Computed values

r2SCAN on r2SCAN+rVV10 geometries gives a free-standing (-111) film of 6 cation layers cut from monoclinic (P21/c) HfO2 (with 2 H2O taken up on each face, doped with 1 Ti for Hf per 44 Å² cell, dopants in the outermost cation layer) (remark: not checked against measurements) a solution energy (taking up rutile TiO2 and giving off monoclinic HfO2) of 0.178 eV per Ti.